Calculated properties

Calculations on the wet-etch reaction in which aqueous HF2⁻ breaks the Si-Si bond of silicon modeled as a SiF3-SiH2OH cluster (3 extra explicit H2O, [etchant] = 1 M, associative pathway) with ωB97M-V/SMD//B3LYP-D4 (remark: this method missed its lab check) yield a Gibbs energy of activation at 25 °C taken as the largest increase from the reactants or any preceding minimum of 49.4 kJ mol⁻¹, a log10 of the Eyring rate constant per bond (s⁻¹) at 25 °C and 1 M etchant of 4.1 and an Eyring log(k2/M⁻¹ s⁻¹) per bond at 25 °C and infinite dilution of 8.8.